Relaxed structures from a DFT study of one H atom on free-standing monolayer h-BN with a single N vacancy; the relaxed defect's two sides differ

They can include metastable forms, forms that only their symmetry keeps from distorting, and reference structures, such as a clean host or a free molecule. Many lattices were held, and may come from another functional. Learned potentials proposed many of the starting structures, and made any amorphous part.

A sheet (36 B, 1 H and 35 N atoms), relaxed in r2SCAN+rVV10:
72
Lattice="14.9898 0 0 -7.4949 12.9816 0 0 0 14" pbc="T T F"
B 1.047 0.753 6.126
B 13.94 0.753 6.126
N -1.219 2.184 6.086
N 1.216 2.184 6.085
N 3.71 2.154 6.118
N 6.231 2.154 6.135
N 8.756 2.154 6.136
N 11.278 2.154 6.12
B -0.001 2.943 6.069
B 2.476 2.89 6.098
B 4.975 2.869 6.121
B 7.494 2.868 6.134
B 10.012 2.869 6.123
B 12.511 2.89 6.099
N -2.49 4.335 6.091
N 2.488 4.336 6.09
N 4.985 4.314 6.118
N 7.494 4.309 6.139
N 10.002 4.314 6.121
N -0.001 4.369 6.064
B 3.742 5.049 6.11
B 6.241 5.031 6.144
B 8.747 5.03 6.147
B 11.246 5.048 6.114
B -1.254 5.078 6.082
B 1.252 5.078 6.081
N -3.748 6.492 6.135
N -1.254 6.517 6.1
N 1.251 6.517 6.1
N 3.746 6.492 6.129
B -2.507 7.231 6.133
B -0.001 7.238 6.111
B 2.505 7.231 6.131
N -0.001 8.679 6.135
N 2.336 0.003 6.212
N 4.935 0.006 6.176
N 7.494 0.006 6.159
N 10.052 0.006 6.176
N 12.651 0.003 6.212
B 3.649 0.712 6.164
B 6.217 0.714 6.154
B 8.771 0.714 6.155
B 11.338 0.712 6.164
N 6.243 6.472 6.186
N 8.745 6.472 6.19
B 4.998 7.204 6.182
B 7.494 7.188 6.248
B 9.989 7.204 6.187
N 5.002 8.645 6.244
N 9.986 8.645 6.247
N -2.511 8.674 6.167
N 2.508 8.673 6.167
B -3.768 9.387 6.232
B -1.259 9.395 6.156
B 1.256 9.395 6.156
B 3.765 9.387 6.23
N -1.266 10.837 6.165
N 1.264 10.837 6.166
B -2.534 11.547 6.194
B -0.001 11.548 6.161
B 2.532 11.547 6.194
N -3.79 10.834 6.26
N 3.787 10.834 6.257
N 7.494 8.621 6.379
B 6.25 9.349 6.399
B 8.738 9.349 6.401
B -5.063 11.537 6.377
B 5.061 11.537 6.376
N 6.254 10.774 6.614
N 8.734 10.774 6.615
B 7.494 11.379 7.05
H 7.493 12.186 7.936
